CdSn3TeSSe2 (Amm2, orthorhombic) by HSE06 → calculated energy gap 0.0 eV